Computed values

r²SCAN predicts that the (101) facet of norbergite-type Al3BO6 has an ionization energy of 6.97 eV.
r²SCAN predicts that the (110) facet of monoclinic Au2SbAsTe2 (space group P2_1/c, monoclinic) has an ionization energy of 4.95 eV.
r²SCAN predicts that the (110) surface of CsKHfMoN4 (space group P213) has an ionization energy of 3.19 eV.
r2SCAN+rVV10 predicts that the (001) surface of SrCaIn4Sb2As2 (space group P21/m) has an ionization energy of 4.68 eV.